First-principles data

With DFT (r2SCAN), we obtain for TiCuF6 in P4/mmm, No. 123 a volume of 15.2 Å³/atom. With DFT (r2SCAN), we obtain for FeGe2S5 in C2221 a volume of 22.4 Å³/atom. Calculations on TlAu2Pt4Ho in I4/mmm, No. 139 with vdW-DF3-opt2 yield a volume of 17.5 Å³/atom. Calculations on AuS2I in C2/m, No. 12 with r2SCAN+rVV10 yield a volume of 25.0 Å³/atom.